DFT results

With r2SCAN + a Boltzmann size-effect model, we obtain for α-ThSi2-type LaSi2 ((101) surface orientation, [010] transport direction, no grain boundaries, purely diffuse surface scattering) (remark: not checked against measurements; its bulk resistivity comes from a calculation that missed its lab check) a thin-film resistivity at 295 K (5 nm thick) of 34.1 μΩ cm, a thin-film resistivity at 295 K (10 nm thick) of 28.2 μΩ cm and a thin-film resistivity at 295 K (20 nm thick) of 25.0 μΩ cm.
With r2SCAN + a Boltzmann size-effect model, we obtain for CrB-type VB in Cmcm ((101) top surface, current in that plane and perpendicular to [10-1], single crystal with fully diffuse surfaces) (remark: not checked against measurements; its bulk resistivity comes from a calculation that missed its lab check) a thin-film resistivity at 295 K (5 nm thick) of 18.5 μΩ cm, a thin-film resistivity at 295 K (10 nm thick) of 13.8 μΩ cm and a thin-film resistivity at 295 K (20 nm thick) of 11.2 μΩ cm.
Calculations on SrAg2Si2 in I4/mmm ((001) top surface, current along [100], single crystal with fully diffuse surfaces) with r2SCAN + a Boltzmann size-effect model (remark: not checked against measurements; its bulk resistivity comes from a calculation that missed its lab check) yield a thin-film resistivity at 295 K (5 nm thick) of 25.9 μΩ cm, a thin-film resistivity at 295 K (10 nm thick) of 19.6 μΩ cm and a thin-film resistivity at 295 K (20 nm thick) of 15.9 μΩ cm.
Calculations on 9R Li in R-3m, rhombohedral ((11-20) surface orientation, [1-100] transport direction, no grain boundaries, purely diffuse surface scattering) with r2SCAN + a Boltzmann size-effect model yield a thin-film resistivity at 295 K (5 nm thick) of 20.4 μΩ cm, a thin-film resistivity at 295 K (10 nm thick) of 14.8 μΩ cm and a thin-film resistivity at 295 K (20 nm thick) of 11.8 μΩ cm.
With r2SCAN + a Boltzmann size-effect model, we obtain for LiRhAl2 in Fm-3m ((110) top surface, current along [1-10], single crystal with fully diffuse surfaces) (remark: not checked against measurements; its bulk resistivity comes from a calculation that missed its lab check) a thin-film resistivity at 295 K (5 nm thick) of 14.6 μΩ cm, a thin-film resistivity at 295 K (10 nm thick) of 11.7 μΩ cm and a thin-film resistivity at 295 K (20 nm thick) of 10.1 μΩ cm.
With r2SCAN + a Boltzmann size-effect model, we obtain for tetragonal Ta3B2 in P4/mbm, tetragonal ((110) single crystal, in-plane transport perpendicular to [001], fully diffuse surface scattering (p = 0)) (remark: not checked against measurements; its bulk resistivity comes from a calculation that missed its lab check) a thin-film resistivity at 295 K (5 nm thick) of 22.8 μΩ cm, a thin-film resistivity at 295 K (10 nm thick) of 17.2 μΩ cm and a thin-film resistivity at 295 K (20 nm thick) of 14.1 μΩ cm.
Calculations on tetragonal YCo2B2 in I4/mmm, tetragonal (no grain boundaries, completely diffuse surface scattering, orientation average) with PBEsol + a Boltzmann size-effect model (remark: not checked against measurements; its bulk resistivity comes from a calculation that missed its lab check) yield a thin-film resistivity at 295 K (5 nm thick) of 26.7 μΩ cm, a thin-film resistivity at 295 K (10 nm thick) of 19.6 μΩ cm, a thin-film resistivity at 295 K (20 nm thick) of 15.7 μΩ cm and a thin-film resistivity at 295 K (50 nm thick) of 13.4 μΩ cm.
With r2SCAN + a Boltzmann size-effect model, we obtain for orthorhombic NbPd2 in Immm, orthorhombic ((101) surface orientation, [010] transport direction, no grain boundaries, purely diffuse surface scattering) (remark: not checked against measurements; its bulk resistivity comes from a calculation that missed its lab check) a thin-film resistivity at 295 K (5 nm thick) of 19.4 μΩ cm, a thin-film resistivity at 295 K (10 nm thick) of 15.2 μΩ cm and a thin-film resistivity at 295 K (20 nm thick) of 12.9 μΩ cm.